Compound	Case	Functional	Remark	Gibbs energy barrier at 25 °C (largest rise from the reactants or any minimum reached first) [kJ/mol]	Log10 of the Eyring rate per bond in s⁻¹ (25 °C, 1 mol/L of etchant)
the aqueous cleavage of the Si-F bond of Si(OH)3-F by water (helped by HF)	3 further explicit waters, etchant at 1 mol/L, associative path	ωB97M-V/C-PCM//B3LYP-D4	this method missed its lab check	85.2	-2.1